Computed values

Formula & Symmetry & Case & Theory & Result \\
\hline
PbSiSe2Te & - & sheet & LDA (VWN) & N(E) within ~0.2 eV of E$_{F}$ 0.384 states/eV per atom \\
In & Im-3m & - & r²SCAN & N(E) within ~0.2 eV of E$_{F}$ 0.452 states/eV per atom; mean Fermi speed 15.65 10⁵ m/s \\